DFT results

bare Cu(111) slab, reaction Ru(EtCp)2 → C14H17Ru* + H* (by C-H scission; Ru(EtCp)2 = bis(ethylcyclopentadienyl)ruthenium) at a full inhibitor layer of acetic acid (bound by AcOH → C2H3O2* + ½ H2; 6.7 per nm²), less one molecule per cell,, 1.48 nm² periodic slab model; r2SCAN+rVV10 (remark: an unconfirmed saddle; the inhibitors move aside, over an unknown barrier); net Bader charge of the reacting Cu atom at the TS 0.20 e; net Bader charge of the reacting C atom at the TS -0.18 e; net Bader charge of the reacting H atom at the TS -0.16 e